Computed values

compound	symmetry	case	functional	remark	eigenvalue of A(²⁹Si) closest to zero [MHz]	middle principal silicon-29 HFC value by magnitude [MHz]	²⁹Si HF tensor principal value Aii (largest in magnitude) [MHz]
4H-SiC	P6_3mc, No. 186	molybdenum-on-silicon substitution, 4H polytype, charge -1, spin 3/2, on the quasi-cubic site of Si, about Cs symmetry, nucleus: Si with 4 C at 1.83 to 1.89 Å, 3.12 Å from the atom with the most spin, mean of 2 alike	HSE06 hybrid DFT	the isotropic part lacks core polarization	-11.2	-11.8	-14.1